Simulation summary

With r2SCAN on HSE06 geometries, we obtain for substitutional Fe on the Ti site in anatase titanium(IV) oxide [I4₁/amd] (charge -2, spin 2, about D2d symmetry, nucleus: Ti with 6 O at 1.87 to 2.02 Å, 3.02 Å from the atom with the most spin, mean of 4 alike) (remark: hardly checked against measurements for such a metal; in a test radical the isotropic part was over 25% off the all-electron value) a ⁴⁷Ti isotropic hyperfine coupling constant of -0.48 MHz and an anisotropic HFCC b(⁴⁷Ti) in A∥ = A_iso + 2b of -0.25 MHz.